{"formula": "GeI4/Cu(111), clean surface", "case": "coverage 1.14 per nm², reacted: split into GeI (on Cu) and 3 × I (on Cu), 3 Ge-I bonds opened", "xc": "rev-vdW-DF2", "d_min(Ge_ads-Cu_surf) [angstrom]": 2.41}
{"formula": "ordered Hf0.5Zr0.5O2", "sg": "Pc", "case": "oxygen divacancy (VO–VO), ordered alloy, lowest-energy configuration for each charge state", "xc": "HSE", "remark": "the supercell may bias an open shell's anisotropy; its two charges lie on unlike sites or axes; a charge isn't stable at this strain; not checked against measurements", "thermodynamic transition level ε(+1/0) relative to the valence band maximum under +2% biaxial strain in the (001) plane [eV]": 3.860}
{"formula": "an As dangling bond (backed by one As, one Ga and one In) with S in place of the As near the interface of Al2O3 on As-terminated In0.5Ga0.5As(001)", "case": "0.9 Å into the In0.5Ga0.5As from interface 1, the upper As-terminated (001) face of In0.5Ga0.5As against Al2O3", "xc": "HSE", "remark": "one site in one model", "net magnetic moment (spin only) in charge state 0 [μ_B]": 0.00, "minimum bond length at the S atom (S–As bond), charge state 0 [angstrom]": 2.386, "intrinsic atomic orbital (IAO) partial charge of S in charge state 0 [e]": -0.27}
{"formula": "amorphous In-Ga-Zn oxide (In:Ga:Zn = 2:2:1)", "case": "In atom (bonded to 6 O; 2.49 Å from the defect) at interstitial H (charge +1; as a hydroxyl; nearest metals Ga at 2.4 Å, In at 2.5 Å, Zn at 2.8 Å, Ga at 2.9 Å and In at 3.4 Å)", "xc": "r²SCAN", "remark": "not checked against measurements; a learned potential made the glass; without the cell's charged background, about 0.2 eV higher per unit of positive charge; with the core hole its sign may differ", "In 1s binding energy shift in the initial-state approximation, relative to the In mean in the pristine film [eV]": 0.02, "initial-state In 1s core-level binding energy shift relative to the same atom in the defect-free structure [eV]": 0.34}